First-principles data

With r²SCAN+rVV10, we obtain for MgNi4P2 (P42/mnm) a volume of 11.9 Å³ per atom.